First-principles data

HSE06 run on lead tin sulfide Pb₃SnS₄ (Pmn2₁, orthorhombic) finished: calculated widest gap in the density of states around E_F = 0.885 eV, calculated HOMO-LUMO energy gap ΔE_HL = 0.885 eV